crystal; symmetry; case; method; remark; result; measured
MnBiO₄; I4₁/amd, tetragonal; (110) surface plane, 5.1 Å thin film; r2SCAN meta-GGA; -; surface energy 0.47 J/m2; -
KPdH; Cmcm, orthorhombic; (100) surface plane, 13.6 Å thin film; DFT-LDA; -; theoretical band gap 0.43 eV; -
Sc₂PBi; R3̄m, rhombohedral; (112̄0) surface plane, 7.6 Å thin film; BEEF-vdW; -; density of states within about 0.2 eV of the Fermi level 0.345 states/eV per atom; -
lithium superoxide (LiO₂); Pbca, orthorhombic; (001) surface plane, 3.7 Å thin film; SCAN; -; ionization energy 6.54 eV; -
La₂Ir₃CuAl₄; C222, orthorhombic; neutral copper on the aluminum site (site 1 of 3), simulation box of 30 atoms; r2SCAN meta-GGA; -; "mean outward shift of the defect site's first shell of neighbours 0.035 Å; largest shift of a host atom 0.038 Å"; -
MgCu₄P₂; P4₂/mnm, tetragonal; (001) surface plane, 9.3 Å thin film; r2SCAN meta-GGA; -; "mean distance to the nearest neighbour 2.311 Å; distance between the film's outermost nuclei 7.904 Å; shortest distance between two atoms 2.224 Å"; -
FeRh₄ZnIn₂; P4/mmm, tetragonal; neutral rhodium vacancy, 32-atom supercell, elemental reference states; SevenNet-l3i5 (machine-learned potential); -; formation energy 0.96 eV; -
chalcopyrite silver aluminium sulfide; I4̄2d, tetragonal; ruthenium-for-aluminum substitution, 1 out of 10; DFT (PBEsol); doubtful; theoretical widest gap near the Fermi level 0.284 eV; undoped AgAlS2 (chalcopyrite, I-42d): band gap 3.13 eV
Zr3TiO8; Cm; -; SevenNet-l3i5 (machine-learned potential); -; formation energy -3.23 eV/atom; -
W₃SeS₄Te; Cm, monoclinic; -; PET-OMat-S+D3(BJ) (machine-learned potential); -; bulk modulus 55 GPa; -
SrMgCu₂; P6₃/mmc, hexagonal; neutral copper interstitial, 32-atom supercell, elemental reference states; DFT (PBEsol); -; formation energy 0.76 eV; -
Ca₄MgTe₅; R3̄m, rhombohedral; (112̄0) surface plane, 4.4 Å thin film; r2SCAN meta-GGA; -; ionization energy 5.03 eV; -
BaScAuSe₃; P2₁/m, monoclinic; -; DFT (PBEsol); -; volume 24.7 Å³/atom; -
calcium hexafluorotitanate (CaTiF₆); Fm3̄m, cubic; (001) surface plane, 12.3 Å thin film; DFT (PBEsol); -; ionization energy 9.26 eV; -
HfCoAl₂; Cmcm, orthorhombic; (001) surface plane, 9.9 Å thin film; HISS; -; work function 3.85 eV; -
In₂SnGeTe₄; P2/m, monoclinic; neutral germanium on the indium site (site 2 of 2), 32-atom supercell, elemental reference states; r2SCAN+rVV10+SOC; -; formation energy 0.71 eV; -
Hf₄CuSi; P4/mcc, tetragonal; yttrium-for-hafnium substitution, 1 out of 16; HSE06 hybrid DFT; -; density of states within about 0.4 eV of the Fermi level 0.654 states/eV per atom; -
MgLaAg₂; P6₃/mmc, hexagonal; -; WC; doubtful: it includes the strain energy of another functional's geometry; formation energy -0.27 eV/atom; -
LaRuIn₅; P4/mmm, tetragonal; neutral indium on the ruthenium site, 28-atom supercell, elemental reference states; DFT (PBEsol); -; formation energy 0.94 eV; -
Hf₄FePt; P4/mcc, tetragonal; -; DFT-LDA; -; density of states within about 0.4 eV of the Fermi level 1.057 states/eV per atom; -
KSrBi; P4/nmm, tetragonal; -; r2SCAN meta-GGA; -; "shear modulus (Hill average) 6.37 GPa; Young's modulus (Hill average) 16.74 GPa; elastic constant C11 29.21 GPa; elastic constant C12 2.24 GPa; elastic constant C13 11.98 GPa; elastic constant C33 26.46 GPa"; -
Sr2MgSn; Fm-3m; (110) surface, 17.0 Å film; DFT-LDA; -; work function 3.08 eV; -
Fe8Si; I4/mmm; -; DFT-LDA; -; net magnetic moment 0.00 μB/atom; -
HfSn₄S₉Se; Cm, monoclinic; 2D form, 2L; HSE06+D3(BJ); -; mean electron effective mass 0.78 m_e; -
lithium niobate-type zinc metagermanate; -; -; SevenNet-l3i5+D3(BJ) (machine-learned potential); -; "shear modulus (Hill average) 94.86 GPa; Young's modulus (Hill average) 246.1 GPa; elastic constant C11 371.7 GPa; elastic constant C12 170.1 GPa; elastic constant C13 118.3 GPa; elastic constant C33 289.5 GPa"; -
Nb3WSeTe7; Cm; -; r2SCAN+rVV10; -; density of states within about 0.4 eV of the Fermi level 0.590 states/eV per atom; -
HfIrCu₄; F4̄3m, cubic; cobalt-for-iridium substitution, 1 out of 4; MACE-MPA-0 (machine-learned potential); -; substitution energy 1.27 eV; -
Cu2Al3; P-3m1; -; mBEEF; -; density of states within about 0.4 eV of the Fermi level 0.250 states/eV per atom; -
Sr4PdZn3; Pmm2; neutral Sr vacancy (next to 2 Pd and 4 Zn), 32-atom cell, from the pure elements; PET-OMAD-S (machine-learned potential); -; formation energy 1.72 eV; -
Ge₃O₄; Pbam, orthorhombic; (010) surface plane, 12.5 Å thin film; DFT-LDA; -; electron affinity 4.13 eV; -
ReCr2O6; P42/mnm; (001) surface, 9.0 Å film; DFT (PBEsol); -; surface energy 1.55 J/m2; -
PtNi₃GeSi₃; R3, rhombohedral; antimony-for-germanium substitution, 1 out of 4; rev-vdW-DF2; doubtful: the average over energy may be far from the value at the Fermi level itself, and can even change the other way; density of states within about 0.4 eV of the Fermi level 0.332 states/eV per atom; -